Calculated properties

Q: What does DFT-PBEsol give for a sheet of AlGaMnS4 (+4.5% in-plane uniaxial strain perpendicular to the shortest lattice vector)?
A: The net magnetization is 0.65 Bohr magnetons per atom.

Q: What does DFT-PBEsol give for hcp copper (P6_3/mmc, #194) (+2% (0001) biaxial strain, out-of-plane dimension fixed)?
A: The DOS within ~0.2 eV of EF is 0.328 states/eV per atom, the average Fermi velocity is 9.916 10⁵ m/s and the mean in-plane stress σ∥ (positive = tensile) is 6.901 GPa.

Q: What does DFT-PBEsol give for Mg2SnSiO6 (Cc) (remark: doubtful)?
A: The harmonic mean of the directional hole effective masses is 3.247 mₑ.

Q: What does optB88-vdW give for Cd2SSe (Pmmn) (at 1.5 GPa)?
A: The atomic volume is 22.0 Å^3/atom.